First-principles data

Compound & Theory & Remark & Result \\
\hline
a single Sb adatom at an A step (with a square microfacet) of Hf(0001) & RPBE & the same calculation in r2SCAN+rVV10 missed its lab check on barriers; the slab's magnetism may be an artefact & diffusion barrier for hopping along the lower step edge 0.309 eV; hopping barrier for interlayer transport down the step, measured from the upper-edge site 0.741 eV; step-descent barrier by exchange, from the upper step edge 0.442 eV \\
Ni/Zn(0001) (single adatom, B step, triangular microfacet) & RPBE & the same calculation in r2SCAN+rVV10 missed its lab check on barriers; the adatom is metastable, as it's lower once it enters or rearranges the surface & diffusion barrier for hopping along the lower step edge 0.249 eV \\